Computed values

Formula; Space group; Theory; VB spin splitting [meV]; Spin-splitting coefficient αVB [eV Å]; SOC-induced conduction-band spin splitting [meV]; k-linear conduction-band spin-splitting coefficient [eV Å]
calciborite (calcium metaborate); -; r2SCAN with spin–orbit coupling; 0.00; 0.00; 0.00; 0.00
CaPbSn2Cl8; P-1; r2SCAN with spin–orbit coupling; 0.00; 0.00; 0.00; 0.00
Rb4Pb9; P21/m; r2SCAN with spin–orbit coupling; 0.00; 0.00; 0.00; 0.00
RbAgZrTe3; P21/m; r2SCAN with spin–orbit coupling; 0.00; 0.00; 0.00; 0.00